HISS run on m-HfO2, Co-on-Hf substitution (CoHf), total magnetic moment 3 μB for q = +2 and 2 μB for q = +1, metastable configuration at q = +2 (remark: the same atoms are lower as another defect; the spin is unsure; such values missed their lab check) finished: vertical emission energy if radiative (electron capture at charge +2) = 4.47 eV